Task: estimate the r2SCAN molecular dynamics result for the recoil ejection of O from the surface of bare amorphous Al2O3 (kick along the outward normal to the O atom, which has 3 O-Al bonds to the surface and lies 0.71 Å below the highest atom, 1.11 nm² cell at 0 K, one trajectory after a recoil of 12.44 eV) (remark: a learned potential made the glass).
Answer: kinetic energy of the O along the normal (at 50.77 fs) 1.53 eV and kinetic energy of the O along the normal (at 64.24 fs) 1.32 eV